{"compound": "hexagonal ruthenium metal", "space_group": "P63/mmc", "system": "F-O complex (off-center substitutional F at the Ru site, interstitial O), 96-site supercell, 2.15 Å apart, sharing no host neighbours, F beside 3 Ru, O beside 3 Ru", "method": "RPBE on rescaled r²SCAN geometries", "remark": "not checked against measurements; may include binding to the vacancy beside F; the interaction reaches far, so further shells and periodic images may matter", "binding energy (positive if they attract) [eV]": 2.048}
{"compound": "GaP (F-43m) with Ge on 6.25% of the Ga sites (1.5×10²¹ cm⁻³)", "system": "periodic array of neutral dopants, at the undoped r2SCAN lattice, no spin-orbit coupling", "method": "HSE06 on r²SCAN geometries", "remark": "not checked against measurements", "theoretical band gap of the undoped host [eV]": 2.263}
{"compound": "ordered Hf0.5Zr0.5O2", "space_group": "Pc", "system": "(Mg_Hf + W_Hf) complex, polar orthorhombic phase, Hf and Zr in alternate (001) planes, charge +1, spin 1/2, about C1 symmetry, nucleus: Mg with 6 O at 2.03 to 2.38 Å, part of the defect, 2.1 Å from the atom with the most spin", "method": "PBEsol on HSE06 geometries", "quadrupole coupling eQVzz/h of ²⁵Mg [MHz]": 4.66, "net spin on the atom (in its Voronoi cell) [electrons]": -0.004}
{"compound": "short-circuited Au(001)/PbZr0.5Ti0.5O3(001)/Au(001) capacitor with a tetragonal P4mm film", "system": "17 cation planes thick, ending in (Zr,Ti)O2, ordered alloy, fcc Au strained to fit the film, abrupt single-domain model, planes counted from the interface that the polarization points away from", "method": "r²SCAN+rVV10", "remark": "not checked against measurements", "density of states at the Fermi level in cation plane 13 [per eV per cation]": 0.00019, "density of states at the Fermi level in cation plane 14 [per eV per cation]": 0.00015, "density of states at the Fermi level in cation plane 15 [per eV per cation]": 0.0057, "density of states at the Fermi level in cation plane 16 [per eV per cation]": 0.012, "density of states at the Fermi level in cation plane 17 [per eV per cation]": 0.13}